DFT results

## tetragonal MgAg2GeSe4 (No. 121)
PBEsol0 results
calculated band-gap energy: 1.69 eV

## rock-salt YSe, ε_[001] = -0.8%, uniaxial
SOGGA results
calculated band-gap energy: 0.00 eV
experimental value: unstrained YSe (Fm-3m): band gap 0 eV (a metal, no gap)